Simulation summary

isolated neutral Na–Kr atom pair, different orbitals for different spins, lowest state found by scalar-relativistic r2SCAN → net number of unpaired spins (1.1 Å apart) 1, net number of unpaired spins (1.2 Å apart) 1, net number of unpaired spins (1.3 Å apart) 1, net number of unpaired spins (1.4 Å apart) 1, net number of unpaired spins (1.5 Å apart) 1, net number of unpaired spins (1.6 Å apart) 1
methylated a-SiO₂ (SiOCH model) with 2.8 Si-CH₃ and 1.4 OH per nm², reaction O-H* + WF6 → O-WF5* + HF, supercell area of 1.45 nm² by optB88-vdW//r2SCAN+rVV10 (remark: not checked against measurements; one patch of a glass that a learned potential made; the slab may have a lower form) → reaction energy (from the separated reactants to the adsorbed products) -0.39 eV, reaction energy (from the separated reactants to the separated products) -0.27 eV, desorption energy of the gaseous product 0.13 eV
amorphous InGaZnO₄, In atom (bonded to 6 O at 2.12 to 2.34 Å), non-defective cell, melt-quench realization 8 by r2SCAN with semicore states (remark: such values missed their lab check, which had only other elements; a learned potential made the glass) → quadrupole coupling C_Q of ¹¹⁵In 153 MHz
the gas-phase dissociative ionization e⁻ + Ni(PMe3) → Ni + PMe3⁺ + 2 e⁻ by PBE0-D3(BJ)//ωB97X-D3(BJ) (remark: not checked against measurements; the double hybrid and the other functionals disagree; a ground state's spin is unsure) → thermochemical threshold energy at 0 K 8.64 eV